First-principles data

Compound & Method & Remark & Grain boundary energy per unit area [J m-2] \\
\hline
asymmetric 46.4° grain boundary (12 -11 5)/(16 -3 -5) (Σ29) in bcc W & r²SCAN & not checked against measurements & 2.8 \\